BiSnSe (No. 156), freestanding sheet, thickness 1 layer / LDA (remark: doubtful: it includes the strain energy of another functional's geometry) / formation energy: -0.1 eV per atom
AlAgZr (10-10) surface (No. 189), 5.9 Å slab / r2SCAN+SOC / density of states within about 0.2 eV of the Fermi level: 1.157 states/eV per atom
Ca2Ta2O7 (Fd-3m), Pt substituting for Ta, 1 in 8 / PBEsol / substitution energy: 9.2 eV
Co2Ge (P4/nmm), (001) surface, 17.5 Å film / r2SCAN / surface energy: 1.2 J/m²